First-principles data

compound  system  theory  quadrupole coupling eQVzz/h of ⁶⁹Ga [MHz]  net spin on the atom (in its Voronoi cell) [electrons]
wurtzite GaN  antisite N on the Ga sublattice, charge -1, spin 1/2, about Cs symmetry, nucleus: Ga with 4 N at 1.85 to 1.97 Å, 3.65 Å from the atom with the most spin, mean of 2 alike  r2SCAN on HSE06 geometries  -27.7  0.000